First-principles data

Calculations on Ti3Te2Se2 (C2/m, no. 12) with r²SCAN yield an average Bader charge of Ti of 1.43 e, an average Bader charge of Te of -0.99 e and an average Bader charge of Se of -1.15 e.
With r²SCAN, we obtain for ZrSc3C2Te2 (P3m1, no. 156) an average Bader charge of Sc of 1.67 e, an average Bader charge of Zr of 1.78 e, an average Bader charge of C of -2.22 e and an average Bader charge of Te of -1.18 e.